Simulation summary

1. tetragonal Tl2ZnSnSe4 [#121]: GGA-PBEsol (remark: doubtful: the gap is so narrow that the bands may be inverted) hole conductivity effective mass (directional harmonic mean) 0.434 m0
2. In3Al2P4As [C2]: r²SCAN hole conductivity effective mass (directional harmonic mean) 0.253 m0
3. monoclinic LaBiO4 [#15]: r2SCAN+D3(BJ)-ATM (remark: doubtful) hole conductivity effective mass (directional harmonic mean) 2.304 m0
4. Y4ScAlO9 [P21/c]: AM05 (remark: doubtful) hole conductivity effective mass (directional harmonic mean) 4.496 m0
5. monoclinic Mg2VI6 [#12]: HSE12 (remark: doubtful) hole conductivity effective mass (directional harmonic mean) 2.089 m0
6. monoclinic scandium pyrosilicate [#14]: GGA-PBEsol hole conductivity effective mass (directional harmonic mean) 1.909 m0
7. orthorhombic SnSiO3 [#63]: rev-vdW-DF2 (remark: doubtful: the gap is so narrow that the bands may be inverted) hole conductivity effective mass (directional harmonic mean) 0.159 m0
8. Sr2HfPbO6 [P21/c]: vdW-DF-C09 (remark: doubtful) hole conductivity effective mass (directional harmonic mean) 1.206 m0